Computed values

HgGaAlS3Se (P1, no. 1) by DFT-PBEsol → mean atomic volume 22.9 Å³ per atom
ordered La3As1.5P0.5 (Cm, no. 8), +1.5% [100] uniaxial strain by DFT-r2SCAN → lowest zone-center optical phonon frequency (negative if imaginary) 59.11 1/cm
KMg4SbBi2 (P4/mmm, no. 123), uniaxial ε_[001] = +2.4%, ε⊥ = 0 by DFT-HSE06 → lowest zone-center optical phonon frequency (negative if imaginary) 40.15 1/cm
ordered HfS1.75Te0.25 (Pm, no. 6) by vdW-DF3-opt1 → mean atomic volume 22.9 Å³ per atom
Hf3Nb5Ru4 (I4/mmm, no. 139) by DFT-PBEsol (remark: without LO-TO splitting) → highest optical phonon frequency at Γ 228 1/cm
Sc6Ir3Ni2Pd (Cmmm, no. 65) by DFT-PBEsol → B0 148 GPa
Mg4Rh3Ir (R-3m, no. 166) by DFT-PBEsol → mean atomic volume 14.7 Å³ per atom
KLiCdS2 (P3m1, no. 156) by DFT (LDA) → computed band gap Eg 1.58 eV